First-principles data

We ran PET-OMat-S (machine-learned potential) on a neutral Ge vacancy in a sheet of GeBi2Te4 (under +1% of biaxial strain in its plane, 28-atom cell, from the pure elements) and found that its defect formation enthalpy ΔHf is 0.64 eV.
When a neutral Se vacancy (V_Se) in monoclinic CuGaSSe [Cc] (+0.75% equibiaxial strain parallel to (001) ({001} of the underlying tetragonal lattice), 32-atom simulation cell, pure elements as reservoirs) is calculated with PW91 (remark: doubtful: it includes the strain energy of another functional's geometry), the defect formation enthalpy ΔHf is 2.31 eV.
We ran SevenNet-0 (machine-learned potential) on a neutral N vacancy (site 1 of 4) in Ge3N4 [P31c] (28-atom cell, N-rich) and found that its defect formation enthalpy ΔHf is 2.09 eV.
We ran PET-OMat-S (machine-learned potential) on a neutral Fe-on-Co antisite in Fe3Co2Ni [Cmmm] (24-atom cell, from the pure elements) and found that its defect formation enthalpy ΔHf is 0.05 eV.
We ran PET-OMat-S (machine-learned potential) on a neutral Cs vacancy in Cs2AgInCl6 double perovskite [Fm-3m] (30-atom cell, from the pure elements) and found that its defect formation enthalpy ΔHf is 4.77 eV.
When a neutral Cu vacancy (V_Cu) in trigonal copper indium aluminum oxide (Cu2InAlO4) [P-3m1] (32-site supercell, all Δμ = 0 relative to the elemental phases) is calculated with PBEsol, the defect formation enthalpy ΔHf is 1.20 eV.
We ran PBEsol on a neutral O interstitial in Ti2C [Fd-3m] (24-atom cell, C-rich) (remark: doubtful: it includes the strain energy of another functional's geometry) and found that its defect formation enthalpy ΔHf is -6.27 eV.
When a neutral Au vacancy (V_Au) in orthorhombic ThAu intermetallic [Cmcm] (Au-rich chemical potentials, 24 atoms per supercell, biaxial ε∥ = +1.5% in (001)) is calculated with PET-MAD-S 1.6 (machine-learned potential), the defect formation enthalpy ΔHf is 2.30 eV.
We ran PBEsol on a neutral As-on-In antisite defect (As_In) (site 2 of 3) in tetragonal indium aluminum arsenide (In6AlAs7) [I-4m2] (28-site supercell, all Δμ = 0 relative to the elemental phases) and found that its defect formation enthalpy ΔHf is 1.68 eV.
When a neutral O vacancy (V_O) (3-fold site) in M-yttrium niobate (24-site supercell, all Δμ = 0 relative to the elemental phases) is calculated with r²SCAN, the defect formation enthalpy ΔHf is 6.44 eV.
When a neutral W vacancy (V_W) in orthorhombic W2MoGe2Si4 [Imm2] (27-site supercell, all Δμ = 0 relative to the elemental phases) is calculated with TPSS (remark: doubtful: it includes the strain energy of another functional's geometry), the defect formation enthalpy ΔHf is 2.99 eV.
When a neutral interstitial O atom (O_i) in hexagonal NbWS2Se2 [P-6m2] (24-site supercell, all Δμ = 0 relative to the elemental phases) is calculated with PBE (remark: doubtful: it includes the strain energy of another functional's geometry), the defect formation enthalpy ΔHf is -0.12 eV.